crystal & symmetry & case & functional & remark & result \\
\hline
Sc at the Σ3 symmetric tilt boundary with (111) boundary plane and [1-10] tilt axis in fcc Cu & - & most stable site, one solute atom per 0.66 nm² & DFT (r2SCAN) & - & d_min(Sc-Cu) at the Sc solute 2.60 Å; atoms-in-molecules (AIM) charge of the Sc solute atom 1.51 e; Voronoi cell volume of the Sc solute 12.6 Å3 \\
SiC & F-43m & P on Si's site at the intrinsic stacking fault on (111), charge +1 & HSE06 on r2SCAN geometries (VASP) & not checked against measurements; uncertain by about 0.01 eV from the potential step across the fault & dopant segregation energy at the site closest to the fault plane, taken from the side of the polar fault with the lower dopant energy, negative values meaning segregation is favored 0.163 eV; minimum segregation energy over sites near the planar fault, for the side of the polar fault on which the defect has the lower energy, negative if bound to the fault 0.020 eV \\
initially bare cubic TaN(100), after replacing 7.8 N per nm² by O & - & 0.77 nm² cell & rev-vdW-DF2//r2SCAN+rVV10 & a rebuilt layer, which a real surface needn't reach; the starting surface has a lower form & work function Φ 5.46 eV; work-function difference, modified minus unmodified surface 1.95 eV \\
anatase-phase TiO2 in which tin replaces 1 of the titanium atoms in 8 formula units & - & (101) film at -2% biaxial strain, space group Cm, the ideal anatase cell's axes, single domain at 0 K and fixed strain & DFT (PBEsol) & the same calculation in r2SCAN+rVV10 missed its lab check & smallest principal static dielectric constant εs,min 22.0; middle eigenvalue of ε_static 39.8; largest principal static dielectric constant 68.0 \\
a-SiO2 in the dried state (surface concentration of free OH: 1.4/nm²) with Si sites that are strained and exposed & - & reaction GeCl4 → GeCl3* + Cl*, 1.45 nm² cell & rev-vdW-DF2//r2SCAN+rVV10 & not checked against measurements; one patch of a glass that a learned potential made; the slab has a lower form & reaction energy to the adsorbed products, relative to the separated reactants -0.83 eV \\
diamond (C) & - & interstitial carbon, in its lowest form at each charge & hybrid DFT (HSE06) & the spin is unsure & (0/+) donor level above the valence band 1.09 eV; linear pressure coefficient of ε(+1/0) − E_VBM 1 meV/GPa; ∂(E_CBM − ε(+1/0))/∂P 4 meV/GPa \\
Ta2N & P-3m1, No. 164 & boron atoms randomly occupying nitrogen lattice sites, 12.1 per 100 lattice sites, or 36% of the N sites, atoms at rest, averaged over directions & r2SCAN + Kubo-Greenwood on PBEsol geometries & not checked against measurements & residual resistivity ρ0 25.7 μΩ-cm; residual electrical resistivity normalized by defect concentration 2.1 μΩ cm per % of sites \\
slab model of the orthorhombic Pca21 Hf0.5Zr0.5O2 (111) surface (free-standing, 3 cation layers) & - & polar axis c, Hf and Zr in alternate planes, with 4 H2O taken up on each face and 1 × (H⁺ taken off on the positive face and H⁺ added on the negative face) per 45 Å² cell & one-shot HSE06 on r2SCAN+rVV10 orbitals and geometries & this method missed its lab check; some molecules are loosely bound and turn easily; sensitive to the arrangement of H; the k-mesh can miss a band edge & ionisation energy from the bulk band edge (polarisation's positive face) 6.98 eV; ionization energy from the bulk VBM at the negative polar surface 6.13 eV \\
gas-phase reaction [Sc(OMe)3]2 → 2 Sc(OMe)3 & - & - & a collision-limit estimate on r2SCAN-D4//PBE0-D3(BJ) & not checked against measurements & log10 of the upper limit to the high-pressure-limit rate constant (s⁻¹) at 200 °C -6.7; log10 of the upper limit to the high-pressure-limit rate constant (s⁻¹) at 300 °C -1.9; log10 of the upper limit to the high-pressure-limit rate constant (s⁻¹) at 400 °C 1.5 \\
gaseous PH2(CF3) & - & name: (trifluoromethyl)phosphine & ωB97M-V//ωB97X-D3(BJ) & the ion is at best metastable & P 3p contribution to the orbital occupied by the extra electron at the optimized anion geometry 57 %; C 2s contribution to the orbital occupied by the extra electron at the optimized anion geometry 16 %; C 2p contribution to the orbital occupied by the extra electron at the optimized anion geometry 10 %; F 2p contribution to the orbital occupied by the extra electron at the optimized anion geometry 6 %; fraction of the relaxed anion's excess-electron orbital outside the occupied free-atom shells 10 %; RMS orbital radius of the additional electron in the relaxed negative ion 2.1 Å \\
RhSi & Pnma & P on Rh's site & r2SCAN + defect scattering theory & not checked against measurements; only the initial slope, as a whole at.% may add far less & direction-averaged residual resistivity per atomic percent in the dilute limit 188 μΩ cm per at.%; a-axis residual resistivity per atomic percent in the dilute limit 403 μΩ cm per at.%; residual resistivity increase per at.% of defects along [010], dilute limit 48.8 μΩ cm per at.%; residual resistivity increase per at.% of defects along [001], dilute limit 111 μΩ cm per at.% \\
amorphous form of In2O3 & - & O atom (bonded to 3 In at 2.08 to 2.12 Å), defect-free, quenched sample 4 & r2SCAN with semicore states & such values missed their lab check; a learned potential made the glass & ¹⁷O QCC (C_Q) 2.49 MHz \\
breaking of the silicon-silicon bond in SiF3-SiH3 (a molecular model of silicon) by the HF2⁻ ion in water & - & 3 further explicit waters, etchant at 1 mol/L, associative path & DLPNO-CCSD(T)/CBS//B3LYP-D4 plus ωB97M-V/SMD solvation & this method missed its lab check; the change with temperature is unreliable & common logarithm of the transition-state theory (TST) rate per bond per second in 1 molar etchant at 80 °C 2.8 \\
an isolated pair of neutral Sr and Cs atoms & - & lowest electronic state found, relative to the separate atoms & scalar-relativistic CCSD(T) & not checked against measurements & E_int at R = 1.6 Å 39.33 eV; E_int at R = 1.8 Å 21.76 eV; E_int at R = 2 Å 12.59 eV; E_int at R = 2.2 Å 7.424 eV; E_int at R = 2.4 Å 4.648 eV; E_int at R = 2.6 Å 3.066 eV \\
underdense amorphous InGaZnO4 of density 4.75 g/cm³ & - & Ga atom (bonded to 4 O at 1.80 to 1.86 Å), defect-free, quenched sample 6 & r2SCAN with semicore states & such values missed their lab check; a learned potential made the glass & quadrupole interaction constant C_Q of the ⁷¹Ga nucleus 16.5 MHz \\
Si & - & substitutional beryllium atom, in its lowest form at each charge & hybrid DFT (HSE06) & - & E_f(strained) − E_f(unstrained) for q = -2 at EF = E_VBM, hydrostatic ΔV/V0 = -1.5% -73 meV; E_f(strained) − E_f(unstrained) for q = -2 at EF = E_VBM, hydrostatic ΔV/V0 = +1.5% 65 meV; ΔEf at -2% biaxial strain in the (001) plane, lowest-energy defect orientation, q = -2, EF = E_VBM -321 meV; ΔEf at +2% biaxial strain in the (001) plane, lowest-energy defect orientation, q = -2, EF = E_VBM -236 meV; change in defect formation energy at -1% strain under uniaxial stress along [110] for charge state -2, most favorable orientation, Fermi level at the VBM -176 meV; change in defect formation energy at +1% strain under uniaxial stress along [110] for charge state -2, most favorable orientation, Fermi level at the VBM -54 meV \\
the aqueous cleavage of the Si-N bond of SiH3-NHSiH3 (a cluster model of hydrogen-rich nitride or polysilazane) by OH⁻ & - & 3 further explicit waters, etchant at 1 mol/L, associative path & r2SCAN-D4/SMD//B3LYP-D4 & this method missed its lab check & Gibbs free energy of the reactant complex relative to the separated reactants at 25 °C 28.9 kJ/mol; ΔG‡(TS1) vs. separated reactants (Si–O formation, 25 °C) 38.5 kJ/mol; ΔG(INT) vs. separated reactants (adduct, 25 °C) 16.5 kJ/mol; free energy of the second transition state (Si–N bond breaking and hydrogen transfer) with respect to the isolated reactants at 25 °C 32.7 kJ/mol; relative free energy of the product complex (PC) at 25 °C, with the sum of the isolated reactants set to zero -35.1 kJ/mol \\
gas-phase EI fragmentation pathway GeH2(CO) + e⁻ → GeH(CO) + H⁺ + 2e⁻ & - & - & CCSD(T)//ωB97X-D3(BJ) & not checked against measurements & thermodynamic energy threshold E_thr at 0 K 16.39 eV \\
gaseous SiEtF⁺ & - & doublet, cation of: ethylfluorosilicon & ωB97X-D3(BJ) & - & zero point energy (ZPE) 1.835 eV \\
gas-phase dissociative electron attachment e⁻ + Si(OMe)3(OAc) → Si(OMe)3⁻ + OAc & - & - & r2SCAN-D4//ωB97X-D3(BJ) & not checked against measurements & thermodynamic energy threshold E_thr at 0 K 3.69 eV \\
an O vacancy near the interface of amorphous SiO2 on monolayer MoS2 & - & 2.7 Å into the amorphous SiO2 from interface 1, at a site bonded to 2 Si & TASK & one site in one model; not converged with the cell's size; the same calculation in HSE06 missed its lab check & effective U for charge state +1 -0.15 eV \\
fourth transition state in the aqueous cleavage of the Si-N bond of Si(NH2)2F-N(SiH3)2 (a cluster model of silicon nitride) by water (helped by H3PO4) & - & 3 further explicit waters, etchant at 1 mol/L, associative path; at this point: Si-O forms & B3LYP-D4/C-PCM & - & silicon–nitrogen separation along the bond to the leaving group 1.741 Å; unsigned wavenumber of the imaginary mode 58 cm^-1; Si···O distance for the bond being formed 2.835 Å; angle of the bond being formed to the leaving-group bond 172 degrees \\
clean (110) facet of W & - & bis(dimethylamino)dimethylsilane adsorbed, 1.13 nm² cell, gas at 10 Pa & transition-state theory on rev-vdW-DF2//r2SCAN+rVV10 & this method missed its lab check on desorption & log10 θ_mol,eq (fractional, non-reactive) at 250 °C -1.9 \\
adsorbate-free monoclinic HfO2(-111) & - & gain peak (mostly the C-H stretch of CH3 bonded to N; the lower in wavenumber of 2 such) in the infrared difference spectrum (after less before, reacting groups only, field normal to the surface, 20 cm-1 line width) of the step SiMe3(NMe2) → SiMe3* + NMe2*, 1.3 nm² cell & r2SCAN+rVV10 & not checked against measurements; the product may have lower forms & increase in IIR per cell, reported as one line of the same peak amplitude 9.6 km/mol \\
bare wurtzite ZnO(10-10) & - & ordered monolayer of the phosphonic acid C12H27O3P (R-PO(OH)2 → RPO3H* + H*, R = dodecyl, H* on a surface anion), 2.39 molecules per nm², 2 per cell & optB88-vdW on rev-vdW-DF2 geometries & not checked against measurements & monolayer formation energy per molecule from the uncoated substrate and the vapor (negative values favorable) -4.60 eV \\
rutile-structured TiO2 with 1 lead substituted for titanium and 2 interstitially incorporated hydrogen per 8 formula units & - & lowest arrangement found, stress-free, space group Cm, the ideal rutile cell's axes a ≤ b & DFT-LDA & the same calculation in PBEsol on the r2SCAN+rVV10 structure missed its lab check & a-axis high-frequency permittivity ε∞ 6.56; bb component of the electronic dielectric tensor 7.08; cc component of the high-frequency dielectric tensor ε∞ 7.35 \\
acid hydrolysis of the Si–F bond in SiH2(SiH3)–F (a cluster model of halogen-etched silicon) by H3O⁺ in aqueous solution & - & 3 further explicit waters, etchant at 1 mol/L, associative path & ωB97M-V/SMD//B3LYP-D4 & this method missed its lab check; no saddle was found, so a constrained structure stands in for it; probably too high, as the hydronium must stay beside the bond & ΔE‡_el (separated reactants → TS1, Si-O bond formation) -3.9 kJ/mol \\
amorphous Si2N2O network & - & reaction Si-O + NH3 → Si-NH2 + H-O of one molecule with one Si-O bond, at one 1.67 Å bond picked for a low product, with the attacked Si bonded to 2 O and 2 N, and the leaving O to 2 Si at an angle of 89° to the bond & PBE0-D3(BJ) on r2SCAN+rVV10 geometries & the same calculation in r2SCAN+rVV10 missed its lab check on reaction energies; a learned potential made the glass; other bonds change too & ΔrE relative to the infinitely separated molecule and glass, negative if exoergic -0.22 eV \\
H-covered GaN(0001), strained by −1.5% in its plane & - & reaction H* + H* → H2(g) (recombinative desorption) at two neighbouring top atoms (Ga-H and Ga-H), H on three top atoms in four, 1.02 nm² cell & transition-state theory on RPBE//r2SCAN+rVV10 & r2SCAN+rVV10 missed its lab check on barriers & log₁₀ of the first-order rate constant for barrier crossing at 700 °C, in s⁻¹ 2.1; log₁₀ of the first-order rate constant for barrier crossing at 900 °C, in s⁻¹ 4.3; log₁₀ of the first-order rate constant for barrier crossing at 1100 °C, in s⁻¹ 5.8 \\
hydroxylated β-Ga2O3(010) with 5.8 terminal and 5.8 bridging OH/nm² & - & reaction O-H* + Hf(NEtMe)4 → O-Hf(NEtMe)3* + HNEtMe (first ligand exchange), 1.37 nm² cell & rev-vdW-DF2//r2SCAN+rVV10 & r2SCAN+rVV10 missed its lab check on barriers; a barrierless path may exist; a lower path may exist & barrier height referenced to the adsorbed state 0.11 eV; ETS relative to separated reactants -1.30 eV; reverse reaction barrier relative to the adsorbed product state 0.78 eV; effective energy barrier including the desorption step (largest climb from any state to any later state) 0.74 eV \\
RuAl(110) (clean surface) & - & C atom (in C2H5Zn; bonded to 2 H, C and Zn) of reacted ZnEt2 (split into C2H5Zn (on Ru) and C2H5 (on Ru)), coverage 1.00 per nm² & RPBE ΔSCF on r2SCAN+rVV10 geometries & not checked against measurements; other products may be lower & core-level C 1s binding-energy shift (relative to C bonded to 2 H, C and Zn in gaseous ZnEt2, after adding the adsorbate-free surface's work function) -1.58 eV \\
CH3CH2C/Mo(321) & - & - & r2SCAN+rVV10//rev-vdW-DF2 & the same calculation in rev-vdW-DF2 missed its lab check & ΔE_form (ref. CH4(g) and H2(g)) 1.49 eV \\